PBE predicts that LiLa₄AuO₈ (#65) has a net magnetic moment of 0.0 μB/atom.
r2SCAN gives Li2Co3Mn5Se10 (C222) a net magnetic moment of 0.7 μB/atom.
r2SCAN gives LiCo₃Rh₄ (#123) a net magnetic moment of 1.4 μB/atom.
r²SCAN+U gives cubic perovskite TlNiF₃ a net magnetic moment of 0.0 μB/atom. When TlNiF3 (6H, P63/mmc) is measured, the saturation moment per atom is 0.084 μB (77 K).
HSEsol gives Cs₂GeI₂Br₄ (#65) a net magnetic moment of 0.0 μB/atom.
r2SCAN predicts that Li₃TlSnSe₄ (#111) has a net magnetic moment of 0.0 μB/atom.
r²SCAN+rVV10 gives LuHfNbO6 (P-1) a net magnetic moment of 0.0 μB/atom.
r2SCAN predicts that GdPd7 (Fm-3m) (remark: the magnetic order is undecided) has a net magnetic moment of 0.9 μB/atom.
r2SCAN predicts that MnCo₄Ga (#156) has a net magnetic moment of 1.7 μB/atom.
r2SCAN predicts that A15 niobium-germanium (remark: the magnetic order is undecided) has a net magnetic moment of 0.1 μB/atom.
r2SCAN gives Ru₃Al₂B₂ (#65) a net magnetic moment of 0.0 μB/atom.
PBE predicts that WBe₂ (#191) has a net magnetic moment of 0.0 μB/atom.
r2SCAN gives Sr₂FeRhO₆ (#123) a net magnetic moment of 0.6 μB/atom.
r2SCAN predicts that famatinite Cu3SbS4 (I-42m) has a net magnetic moment of 0.0 μB/atom.
r2SCAN gives MnTi₄N₅ (#87) a net magnetic moment of 0.0 μB/atom.
r2SCAN predicts that MgOsSi (Fdd2) has a net magnetic moment of 0.0 μB/atom.
r2SCAN gives CuAlSnS4 (Cmcm) a net magnetic moment of 0.0 μB/atom.
PBE gives tin diselenide (SnSe₂) (#227) a net magnetic moment of 0.0 μB/atom.
r2SCAN predicts that Sr₃PbNiO₆ (#167) has a net magnetic moment of 0.0 μB/atom.
r2SCAN gives TlBi(SeO₃)₂ (#164) a net magnetic moment of 0.0 μB/atom.
HSE06 predicts that chalcopyrite lithium aluminum telluride has a net magnetic moment of 0.0 μB/atom.
r2SCAN predicts that La₂MgSn₂ (#127) has a net magnetic moment of 0.0 μB/atom.
r²SCAN+U gives Cs₂CrI₃Br (#31) (remark: the magnetic order is undecided) a net magnetic moment of 0.0 μB/atom.
HSE06 predicts that Mn₂OCl₂ (#43) has a net magnetic moment of 0.0 μB/atom.